Calculated properties

compound & space group & functional & result \\
\hline
MnPd5Si & P4/mmm & r2SCAN & stiffness matrix element C11 229 GPa; stiffness matrix element C12 144 GPa; stiffness matrix element C13 129 GPa; stiffness matrix element C33 235 GPa; stiffness matrix element C44 66.1 GPa; stiffness matrix element C66 95.1 GPa \\
La3Mg3Ni2 & C2/m & r2SCAN & stiffness matrix element C46 -0.6 GPa \\
Pd3Zn4 & Immm & r2SCAN & stiffness matrix element C11 212 GPa; stiffness matrix element C12 146 GPa; stiffness matrix element C13 101 GPa; stiffness matrix element C22 163 GPa; stiffness matrix element C23 136 GPa; stiffness matrix element C33 212 GPa \\
MgAuZn & P63/mmc, no. 194 & r2SCAN & stiffness matrix element C11 177 GPa; stiffness matrix element C12 98.4 GPa; stiffness matrix element C13 48.6 GPa; stiffness matrix element C33 110 GPa; stiffness matrix element C44 27.2 GPa \\